DFT results

PBEsol+SOC predicts that Mn2Zn3Al3 in Pmmm has a magnetic moment of 0.61 Bohr magnetons per atom.

PBEsol gives HgReF6 in R-3 a magnetic moment of 0.12 Bohr magnetons per atom.

HSE12 gives MgMnF6 in Fm-3m (magnetic configuration: parallel) a magnetic moment of 0.38 Bohr magnetons per atom.

r2SCAN predicts that InRuO3 in Pnma has a magnetic moment of 0.20 Bohr magnetons per atom.

LDA predicts that FeTi2Ga2 in P4/mbm has a magnetic moment of 0.16 Bohr magnetons per atom.

r2SCAN predicts that WV2CrN4 in Cmmm has a magnetic moment of 0.67 Bohr magnetons per atom.

PBEsol gives Co2Mn3 in C2/m (remark: not the ground state; doubtful) a magnetic moment of 0.05 Bohr magnetons per atom.

WC gives CrGeAl2 in I4/mmm a magnetic moment of 0.00 Bohr magnetons per atom.

LDA gives Re4S2Se5Te in P3m1 a magnetic moment of 0.00 Bohr magnetons per atom.

DD-r2SCANH predicts that ZnNi2Br6 in P-31m has a magnetic moment of 0.44 Bohr magnetons per atom.

HSE06 gives Ni5Co2Sn in I4/mmm (pressure: 5 GPa) a magnetic moment of 0.88 Bohr magnetons per atom.

HSE06 gives Cr2Se2ClI in Pmm2 (+1% biaxial strain in the (001) plane) a magnetic moment of 1.00 Bohr magnetons per atom.

HSE03 gives VCo in Pm-3m (+3% strain along [111], no Poisson relaxation) a magnetic moment of 1.01 Bohr magnetons per atom.

r2SCAN predicts that Mn7Sn in I4/mmm (remark: not the ground state; doubtful) has a magnetic moment of 1.31 Bohr magnetons per atom.

r2SCAN+SOC gives CaNiO2 in P4/mmm a magnetic moment of 0.15 Bohr magnetons per atom.

PBEsol gives NpOSe in P4/nmm (+2.4% uniaxial strain along [100]) a magnetic moment of 1.00 Bohr magnetons per atom.

LDA gives CoNiAl in I4mm a magnetic moment of 0.21 Bohr magnetons per atom.

HSE06 gives Co6PtNi in C2/m (+2.4% strain along [100], no Poisson relaxation) a magnetic moment of 1.63 Bohr magnetons per atom.

HSEsol predicts that Mn2IrRh2PtAl2 in P-4m2 has a magnetic moment of 1.17 Bohr magnetons per atom.

r2SCAN+rVV10 predicts that CrMnO2F2 in Cmmm has a magnetic moment of 1.17 Bohr magnetons per atom.

HSEsol predicts that Pt4NiCd in P4/mmm (remark: doubtful) has a magnetic moment of 0.30 Bohr magnetons per atom.

r2SCAN predicts that RhNi3Cu4 in I4/mmm (pressure: 10 GPa) has a magnetic moment of 0.25 Bohr magnetons per atom.

r2SCAN gives SrPdFeAs2 in F222 a magnetic moment of 0.00 Bohr magnetons per atom.

PBEsol predicts that CrFePt6 in P4/mmm (+1.6% biaxial strain parallel to (110), zero out-of-plane strain) has a magnetic moment of 0.91 Bohr magnetons per atom.

HLE16 predicts that SrCa5Ir2O12 in P1 has a magnetic moment of 0.30 Bohr magnetons per atom.

LDA+U gives Np4O4IBr3 in I4mm a magnetic moment of 1.33 Bohr magnetons per atom.

r2SCAN gives MnPt7 in I4/mmm (+1.5% [110] uniaxial strain) a magnetic moment of 0.66 Bohr magnetons per atom.

TASK gives VCo6Ge in P4/mmm (remark: doubtful) a magnetic moment of 0.82 Bohr magnetons per atom.

HISS gives Cr3Pt12Al in P4/mmm (remark: doubtful: the run may have ended in a false, metastable or unconverged electronic or spin state) a magnetic moment of 0.40 Bohr magnetons per atom.

PBEsol gives FeCo7 in Fm-3m (+2% (001) biaxial strain) a magnetic moment of 1.72 Bohr magnetons per atom.

PBEsol gives MnCoZn2 in I4/mmm (at 6 GPa) a magnetic moment of 1.06 Bohr magnetons per atom.

HISS gives VMo2Se2Te4 in P3m1 (same cell size and shape as HfMo2Se2Te4) a magnetic moment of 0.12 Bohr magnetons per atom.